1. amorphous InGaZnO₄ quenched at 270 K/ps, O atom (bonded to 2 In, 1 Ga and 1 Zn at 1.98 to 2.20 Å), undefected host, quenched structure no. 1: r2SCAN with semicore states (remark: such values missed their lab check; a learned potential made the glass) quadrupole coupling C_Q of ¹⁷O 2.68 MHz